Computed values

InGaZnO$_4$ (amorphous, quench rate = 270 K/ps), O atom (bonded to 2 In, 1 Ga and 1 Zn; 2.79 Å from the defect) at an O vacancy (charge 0; the missing O was bonded to 1 In, 1 Ga and 1 Zn; nearest metals Ga at 1.6 Å, In at 2.4 Å, Zn at 2.5 Å, Zn at 2.8 Å and In at 3.0 Å)
functional: HSE06 on r2SCAN geometries
remark: such values missed their lab check; a learned potential made the glass; it may ionize in a larger cell
¹⁷O C_Q: 1.99 MHz